Simulation summary

N12 gives La4Ni3Pt3Mn2Si8 [C2] (remark: doubtful: it includes the strain energy of another functional's geometry) an excess enthalpy over a mechanical mixture of P-4m2 La2Ni3MnSi4 and P-4m2 La2Pt3MnSi4 of -3.107 meV per atom.